Calculated properties

## Sc4Co2Ru in R-3m
r2SCAN+SOC results
Co orbital moment for magnetization along the c axis: 0.042 Bohr magnetons
μ_orb of Co (spins ∥ a): 0.036 Bohr magnetons

## rhombohedral CrCl3 in R-3
r2SCAN+SOC results
Cr orbital moment for magnetization along the c axis: -0.015 Bohr magnetons

## orthorhombic InMnYSe3 in Cmcm
r2SCAN+SOC results
orbital magnetic moment of manganese with spins along the b axis: 0.022 Bohr magnetons
μ_orb of Mn (spins ∥ a): 0.020 Bohr magnetons

## tetragonal In5MnZr in P4/mmm
r2SCAN+SOC results
Mn orbital moment for magnetization along the c axis: 0.012 Bohr magnetons
μ_orb of Mn (spins ∥ a): 0.030 Bohr magnetons

## Zr2Mn2C3 in C2/m
r2SCAN+SOC results
μ_orb of Mn (spins ∥ [0.43 1 −0.52]): 0.002 Bohr magnetons
μ_orb of Mn (spins ∥ [0.39 −0.08 1]): 0.010 Bohr magnetons

## rhombohedral Fe3MnTi2 in R-3m
r2SCAN+SOC results
Mn orbital moment for magnetization along the c axis: -0.001 Bohr magnetons
Fe orbital moment for magnetization along the c axis: 0.039 Bohr magnetons
μ_orb of Ti (spins ∥ a): -0.016 Bohr magnetons
μ_orb of Mn (spins ∥ a): 0.008 Bohr magnetons
μ_orb of Fe (spins ∥ a): 0.036 Bohr magnetons

## orthorhombic IrNiFeTa in Pmmm
r2SCAN+SOC results
Ni orbital moment for magnetization along the c axis: -0.014 Bohr magnetons

## tetragonal PdRhNi2 in P4/mmm
r2SCAN+SOC results
Rh orbital moment for magnetization along the c axis: 0.069 Bohr magnetons
Pd orbital moment for magnetization along the c axis: 0.034 Bohr magnetons
μ_orb of Rh (spins ∥ a): 0.072 Bohr magnetons
μ_orb of Pd (spins ∥ a): 0.030 Bohr magnetons

## rhombohedral In2Cu9Ti in R-3m
r2SCAN+SOC results
μ_orb of Ti (spins ∥ [0.50 1 0.06]): -0.018 Bohr magnetons

## orthorhombic InMnYS3 in Cmcm
r2SCAN+SOC results
μ_orb of Mn (spins ∥ [0.13 1 0]): 0.008 Bohr magnetons
Mn orbital moment for magnetization along the c axis: 0.005 Bohr magnetons

## orthorhombic GaFeV6 in Amm2
r2SCAN+SOC results
orbital magnetic moment of iron with spins along the b axis: 0.034 Bohr magnetons
μ_orb of Fe (spins ∥ a): 0.036 Bohr magnetons

## Mn6Zn2CN in P4/mmm
r2SCAN+SOC results
Zn orbital moment for magnetization along the c axis: -0.002 Bohr magnetons
μ_orb of Zn (spins ∥ a): -0.001 Bohr magnetons

## tetragonal In5FeTi in P4/mmm
r2SCAN+SOC results
Ti orbital moment for magnetization along the c axis: -0.015 Bohr magnetons
μ_orb of Ti (spins ∥ a): -0.017 Bohr magnetons

## Co2Se in Cmcm
r2SCAN+SOC results
μ_orb of Se (spins ∥ a): 0.006 Bohr magnetons

## TiCoNiRh in Pmmm
r2SCAN+SOC results
μ_orb of Rh (spins ∥ a): 0.026 Bohr magnetons
orbital magnetic moment of titanium with spins along the b axis: -0.009 Bohr magnetons
orbital magnetic moment of cobalt with spins along the b axis: 0.067 Bohr magnetons

## V2MnIr3 in Cmmm
r2SCAN+SOC results
orbital magnetic moment of vanadium with spins along the b axis: -0.004 Bohr magnetons

## trigonal MnCd2Br6 in P-31m
r2SCAN+SOC results
μ_orb of Mn (spins ∥ [0 0.23 1]): 0.012 Bohr magnetons
μ_orb of Mn (spins ∥ [0 1 −0.28]): 0.012 Bohr magnetons

## L10 NiFe in P4/mmm
r2SCAN+SOC results
Fe orbital moment for magnetization along the c axis: 0.053 Bohr magnetons
μ_orb of Fe (spins ∥ a): 0.049 Bohr magnetons

## orthorhombic AlFe6Zr5 in Immm
r2SCAN+SOC results
orbital magnetic moment of aluminum with spins along the b axis: -0.004 Bohr magnetons
Al orbital moment for magnetization along the c axis: -0.003 Bohr magnetons

## rhombohedral AlIn2FeO6 in R3
r2SCAN+SOC results
μ_orb of Fe (spins ∥ [−0.04 1 −0.01]): 0.016 Bohr magnetons
μ_orb of Fe (spins ∥ [1 0.53 0.12]): 0.015 Bohr magnetons

## NiAs-type CrTe
r2SCAN+SOC results
Cr orbital moment for magnetization along the c axis: 0.013 Bohr magnetons
Te orbital moment for magnetization along the c axis: 0.028 Bohr magnetons
μ_orb of Cr (spins ∥ a): 0.017 Bohr magnetons
μ_orb of Te (spins ∥ a): 0.026 Bohr magnetons

## tetragonal TcNa2CsO4 in I-42m
r2SCAN+SOC results
Tc orbital moment for magnetization along the c axis: -0.065 Bohr magnetons
O orbital moment for magnetization along the c axis: 0.003 Bohr magnetons
μ_orb of Tc (spins ∥ a): -0.065 Bohr magnetons
μ_orb of O (spins ∥ a): 0.004 Bohr magnetons

## hexagonal Al3MnY2 in P63/mmc
r2SCAN+SOC results
Mn orbital moment for magnetization along the c axis: 0.006 Bohr magnetons
μ_orb of Mn (spins ∥ a): 0.009 Bohr magnetons

## hexagonal Sn4Co6La in P-6m2
r2SCAN+SOC results
La orbital moment for magnetization along the c axis: -0.020 Bohr magnetons
μ_orb of La (spins ∥ a): -0.015 Bohr magnetons

## orthorhombic Pt5Pd2Rh in Fmmm
r2SCAN+SOC results
orbital magnetic moment of rhodium with spins along the b axis: 0.056 Bohr magnetons
orbital magnetic moment of palladium with spins along the b axis: 0.008 Bohr magnetons
μ_orb of Rh (spins ∥ a): 0.072 Bohr magnetons
μ_orb of Pd (spins ∥ a): -0.014 Bohr magnetons

## tetragonal Al2Rh4CrSc in P4/mmm
r2SCAN+SOC results
Cr orbital moment for magnetization along the c axis: 0.019 Bohr magnetons
μ_orb of Cr (spins ∥ a): 0.011 Bohr magnetons

## Sc3TaCo4 in Pmmm
r2SCAN+SOC results
Ta orbital moment for magnetization along the c axis: 0.003 Bohr magnetons
μ_orb of Ta (spins ∥ a): 0.016 Bohr magnetons

## orthorhombic Co3Hf2 in Cmce
r2SCAN+SOC results
orbital magnetic moment of hafnium with spins along the b axis: -0.012 Bohr magnetons

## tetragonal Al2Ir2NiFeZr2 in P-4m2
r2SCAN+SOC results
Fe orbital moment for magnetization along the c axis: 0.043 Bohr magnetons
μ_orb of Fe (spins ∥ a): 0.044 Bohr magnetons

## MnThSe3 in Cmcm
r2SCAN+SOC results
μ_orb of Mn (spins ∥ [0.92 1 0]): 0.012 Bohr magnetons
μ_orb of Mn (spins ∥ [1 −0.09 0]): 0.012 Bohr magnetons

## tetragonal MnRb2Cl5 in I4mm
r2SCAN+SOC results
Mn orbital moment for magnetization along the c axis: -0.007 Bohr magnetons
μ_orb of Mn (spins ∥ a): 0.006 Bohr magnetons

## orthorhombic AlPt6Fe5 in Cmmm
r2SCAN+SOC results
μ_orb of Al (spins ∥ a): -0.006 Bohr magnetons